First-principles data

Calculations on electrons in the conduction band of trigonal LaAgZnAs₂ (P3m1) with r²SCAN + spin-orbit coupling (remark: The undoped crystal's own electrons and holes change the coefficient by 10 μV/K or more up to 10¹⁸ per cm³ at 600 K and up to 10¹⁹ at 900 K, and the second set's often at heavier doping and lower temperature too. Those values hang on the gap, and on giving electrons and holes the same relaxation time. r2SCAN usually makes a gap too narrow. HSE06 gives these bands a gap of 0.71 eV) yield a thermoelectric power at 300 K and a carrier density of 1e+18 cm⁻³ of -368 μV K⁻¹, a thermoelectric power at 300 K and a carrier density of 1e+19 cm⁻³ of -218 μV K⁻¹, a thermoelectric power at 300 K and a carrier density of 1e+20 cm⁻³ of -148 μV K⁻¹ and a thermoelectric power at 300 K and a carrier density of 1e+21 cm⁻³ of -67 μV K⁻¹.
With HSE06 + spin-orbit coupling, we obtain for electrons in the conduction band of tetragonal La₂ZnTi₂O₈ (P-4m2) a thermoelectric power at 300 K and a carrier density of 1e+18 cm⁻³ of -566 μV K⁻¹, a thermoelectric power at 300 K and a carrier density of 1e+19 cm⁻³ of -368 μV K⁻¹, a thermoelectric power at 300 K and a carrier density of 1e+20 cm⁻³ of -171 μV K⁻¹ and a thermoelectric power at 300 K and a carrier density of 1e+21 cm⁻³ of -29 μV K⁻¹.
Calculations on electrons in BaGaAlO4 (C2) with r²SCAN + spin-orbit coupling yield a thermoelectric power at 300 K and a carrier density of 1e+18 cm⁻³ of -384 μV K⁻¹, a thermoelectric power at 300 K and a carrier density of 1e+19 cm⁻³ of -196 μV K⁻¹ and a thermoelectric power at 300 K and a carrier density of 1e+20 cm⁻³ of -60 μV K⁻¹.
With r²SCAN + spin-orbit coupling, we obtain for electrons in the conduction band of orthorhombic MgHg₂Se₂S (Cmc2₁) (remark: The undoped crystal's own electrons and holes change the coefficient by 10 μV/K or more up to 10¹⁸ per cm³ at 900 K, and the second set's often at heavier doping and lower temperature too. Those values hang on the gap, and on giving electrons and holes the same relaxation time. r2SCAN usually makes a gap too narrow. HSE06 gives these bands a gap of 1.21 eV) a thermoelectric power at 300 K and a carrier density of 1e+18 cm⁻³ of -214 μV K⁻¹, a thermoelectric power at 300 K and a carrier density of 1e+19 cm⁻³ of -74 μV K⁻¹ and a thermoelectric power at 300 K and a carrier density of 1e+20 cm⁻³ of -23 μV K⁻¹.
With HSE06 + spin-orbit coupling, we obtain for electrons in BaAuScSe3 (P21/m) a thermoelectric power at 300 K and a carrier density of 1e+18 cm⁻³ of -480 μV K⁻¹, a thermoelectric power at 300 K and a carrier density of 1e+19 cm⁻³ of -283 μV K⁻¹, a thermoelectric power at 300 K and a carrier density of 1e+20 cm⁻³ of -97 μV K⁻¹ and a thermoelectric power at 300 K and a carrier density of 1e+21 cm⁻³ of -19 μV K⁻¹.
With HSE06 + spin-orbit coupling, we obtain for electrons in Li2SeO4·H2O (P21) a thermoelectric power at 300 K and a carrier density of 1e+18 cm⁻³ of -440 μV K⁻¹, a thermoelectric power at 300 K and a carrier density of 1e+19 cm⁻³ of -247 μV K⁻¹, a thermoelectric power at 300 K and a carrier density of 1e+20 cm⁻³ of -88 μV K⁻¹ and a thermoelectric power at 300 K and a carrier density of 1e+21 cm⁻³ of -19 μV K⁻¹.
With r²SCAN + spin-orbit coupling, we obtain for electrons in the conduction band of monoclinic BaAgInSe₃ (P2₁/m) (remark: The undoped crystal's own electrons and holes change the coefficient by 10 μV/K or more up to 10¹⁸ per cm³ at 900 K, and the second set's often at heavier doping and lower temperature too. Those values hang on the gap, and on giving electrons and holes the same relaxation time. r2SCAN usually makes a gap too narrow. HSE06 gives these bands a gap of 1.30 eV) a thermoelectric power at 300 K and a carrier density of 1e+18 cm⁻³ of -278 μV K⁻¹, a thermoelectric power at 300 K and a carrier density of 1e+19 cm⁻³ of -112 μV K⁻¹, a thermoelectric power at 300 K and a carrier density of 1e+20 cm⁻³ of -72 μV K⁻¹ and a thermoelectric power at 300 K and a carrier density of 1e+21 cm⁻³ of -40 μV K⁻¹.
Calculations on electrons in the conduction band of rhombohedral Bi₆MoO₁₂ (R-3) with HSE06 + spin-orbit coupling yield a thermoelectric power at 300 K and a carrier density of 1e+18 cm⁻³ of -500 μV K⁻¹, a thermoelectric power at 300 K and a carrier density of 1e+19 cm⁻³ of -308 μV K⁻¹, a thermoelectric power at 300 K and a carrier density of 1e+20 cm⁻³ of -163 μV K⁻¹ and a thermoelectric power at 300 K and a carrier density of 1e+21 cm⁻³ of -90 μV K⁻¹.
With HSE06 + spin-orbit coupling, we obtain for electrons in the conduction band of tetragonal Ba₂TiO₄ (I4/mmm) a thermoelectric power at 300 K and a carrier density of 1e+18 cm⁻³ of -541 μV K⁻¹, a thermoelectric power at 300 K and a carrier density of 1e+19 cm⁻³ of -342 μV K⁻¹, a thermoelectric power at 300 K and a carrier density of 1e+20 cm⁻³ of -146 μV K⁻¹ and a thermoelectric power at 300 K and a carrier density of 1e+21 cm⁻³ of -20 μV K⁻¹.
Calculations on electrons in the conduction band of orthorhombic Li₃BS₃ (Pnma) with r²SCAN + spin-orbit coupling yield a thermoelectric power at 300 K and a carrier density of 1e+18 cm⁻³ of -622 μV K⁻¹, a thermoelectric power at 300 K and a carrier density of 1e+19 cm⁻³ of -425 μV K⁻¹, a thermoelectric power at 300 K and a carrier density of 1e+20 cm⁻³ of -234 μV K⁻¹ and a thermoelectric power at 300 K and a carrier density of 1e+21 cm⁻³ of -83 μV K⁻¹.
With HSE06 + spin-orbit coupling, we obtain for electrons in the conduction band of monoclinic PdSO₄ (C2/c) a thermoelectric power at 300 K and a carrier density of 1e+18 cm⁻³ of -647 μV K⁻¹, a thermoelectric power at 300 K and a carrier density of 1e+19 cm⁻³ of -449 μV K⁻¹, a thermoelectric power at 300 K and a carrier density of 1e+20 cm⁻³ of -255 μV K⁻¹ and a thermoelectric power at 300 K and a carrier density of 1e+21 cm⁻³ of -92 μV K⁻¹.
With r²SCAN + spin-orbit coupling, we obtain for free holes in tetragonal CdIn₂Se₄ (I-42m) a thermoelectric power at 300 K and a carrier density of 1e+18 cm⁻³ of 450 μV K⁻¹, a thermoelectric power at 300 K and a carrier density of 1e+19 cm⁻³ of 270 μV K⁻¹, a thermoelectric power at 300 K and a carrier density of 1e+20 cm⁻³ of 146 μV K⁻¹ and a thermoelectric power at 300 K and a carrier density of 1e+21 cm⁻³ of 55 μV K⁻¹.